First-principles data

When Ca4HfPtO8 in P2/m is calculated with HSE06, the calculated band gap is 3.03 eV.
We ran v2-sregTM on a (10-11) film of IrPd2Sn4 (about 11 Å thick (on the ordered crystal's own axes), with Ge for the outermost Sn) and found that its calculated band gap is 0.00 eV.